First-principles data

- a Ge vacancy near the interface of Al2O3 on Ge(001), 4.7 Å into the Ge from interface 1, the upper (001) face of Ge against Al2O3, at a site bonded to 4 Ge: TASK (remark: one site in one model; shallow levels aren't counted) energetically favored charge state with E_F at the VBM of germanium -2 e, stable charge state at the Ge CBM -3 e